We ran GGA-PBEsol on the (010) facet of NbCuK₂Se₄ (Fddd, #70) (13.4 Å thin film) and found that its electron affinity is 3.3 eV.
When a sheet of CrPS₄ (chromium thiophosphate) (C2/m, #12) (2-layer slab) is calculated with rev-vdW-DF2, the electron affinity is 5.3 eV.
We ran HSE on a (100) film of CaK₂Br₄ (~12 Å thick, indexed on the ordered crystal's axes, outermost Br replaced by Cl) and found that its electron affinity is 1.3 eV.
We ran SCAN on the (100) facet of ordered AgAlS₀.₅Se₁.₅ (C2, #5) (5.4 Å thin film) (remark: doubtful: the result may owe much to the strain of another method's geometry) and found that its electron affinity is 4.4 eV.
When the (11-20) facet of AlGeP (P3m1, #156) (9.8 Å thin film) is calculated with HSEsol, the electron affinity is 4.6 eV.
We ran LDA on the (100) facet of GaNa₄I₅ (C2/m, #12) (19.7 Å thin film) and found that its electron affinity is 2.6 eV.
When a sheet of Cu2CrSe4 (I-42m) (3 layers) is calculated with rVV10, the electron affinity is 4.9 eV.
We ran r2SCAN+D4 on the (001) facet of Ca₂BN₂F (Pnma, #62) (5.0 Å thin film) and found that its electron affinity is 2.1 eV.